Calculated properties

crystal, symmetry, method, result
Rb2Sn2O3, "Pmmn, No. 59", "r²SCAN+rVV10, averaged at 300 K", average effective mass of holes 0.29 mₑ
SrPdSi3, I4mm, r2SCAN meta-GGA, formation energy -0.53 eV per atom
Na2CuAs, "Cmcm, No. 63", DFT (PBEsol), "phonon ⟨Γ/ω⟩ at room temperature (PBEsol, BTE) 2.8 %; lowest directional κ_L at room temperature from the PBEsol phonon Boltzmann transport equation 1.63 W/mK; max/min anisotropy ratio of κ_lat at room temperature from Boltzmann transport calculations using the PBEsol functional 1.54; largest eigenvalue of the κ_l tensor at room temperature (Peierls–Boltzmann equation, DFT-PBEsol) 2.50 W/mK; MFP above which phonons contribute half of κ_L at room temperature from the Boltzmann transport equation with PBEsol 11.0 nm; κ_l,avg (300 K, isotopically pure, BTE, PBEsol) 1.94 W/mK"
Al2WO6, "P312, No. 149", r²SCAN+rVV10, formation energy -2.81 eV per atom